Mo (space group Im-3m), Si on Mo's site at the 1/2⟨111⟩ screw dislocation, Burgers vector 1/2⟨111⟩, line along ⟨111⟩, one defect per 8.1 Å of line by GGA-PBEsol => d$_{NN}$(Si) at the dislocation core 2.59 Å, Löwdin atomic charge of Si at the dislocation core -0.36 e, distance r from the core center, most stable site 1.6 Å, percentage excess in Voronoi volume at its preferred site in the pristine core 3.3 %
Si–N bond-breaking reaction between HF$_2$⁻ and a cluster mimicking silicon nitride (Si(NH$_2$)$_2$(OH)-N(SiH$_3$)$_2$) under aqueous conditions, 3 added explicit waters, c(etchant) = 1 mol/L, along the associative path by PBE0-D3(BJ)/SMD//B3LYP-D4 (remark: this method missed its lab check; in ωB97M-V/SMD it lies below a neighboring minimum, so is no barrier from that side) => G(TS2, 2 H transfers) − G(separated reactants) at 25 °C 21.6 kJ mol⁻¹
SiHBr$_2$(ads) → SiHBr(ads) + Br(ads) on hexagonal MoSi$_2$(10$\bar{1}$1) (Si termination) by harmonic transition-state theory on optB88-vdW//rev-vdW-DF2 (remark: the same calculation in rev-vdW-DF2 missed its lab check on barriers; the surface itself rearranges; an earlier saddle may be higher) => log10 of the forward rate constant in s⁻¹ at 200 °C 11.8, log10 of the forward rate constant in s⁻¹ at 300 °C 11.9, log10 of the forward rate constant in s⁻¹ at 400 °C 12.0, 300 °C reverse rate constant per site at unit coverages, log10(k/s⁻¹) 5.2
reduced-density amorphous InGaZnO$_4$ (ρ = 5.24 g cm⁻³), Ga atom (bonded to 5 O; 3.01 Å from the defect) at interstitial H (charge -1; as a hydroxyl; nearest metals In at 2.6 Å, Zn at 2.6 Å, Ga at 3.0 Å, Ga at 3.0 Å and Ga at 3.1 Å) by HSE06 on r²SCAN geometries (remark: such values missed their lab check; a learned potential made the glass; metals trap two of the electrons, and in HSE06 such forms are almost never as stable as charge +1) => C_Q(⁷¹Ga) 15.0 MHz